DFT results

At the PET-OMAD-S (machine-learned potential) level, GeSi3 (P-4m2) (+1.5% biaxial strain in the (001) plane, other dimensions held) shows an E_strain of 5.275 meV atom⁻¹ and a half-trace of the in-plane stress tensor (compression negative) of 2.655 GPa.

At the r2SCAN+D3(BJ) level, GePTe3 (#148) (+1.5% biaxial strain in the (0001) plane) (remark: doubtful: it relaxed to a cell whose proportions differ from the given one's by over 8%) shows an E_strain of 2.676 meV atom⁻¹ and a half-trace of the in-plane stress tensor (compression negative) of 0.879 GPa.

According to r2SCAN meta-GGA, Mn2CoAl (#216) (-3% biaxial strain in the (110) plane) has an E_strain of 25.96 meV atom⁻¹ and a half-trace of the in-plane stress tensor (compression negative) of -11.51 GPa.

At the r2SCAN meta-GGA level, SnSiO4 (Cmmm) (-1% uniaxial strain along [001]) shows an E_strain of 1.349 meV atom⁻¹ and a uniaxial stress σ (positive in tension) of -4.120 GPa.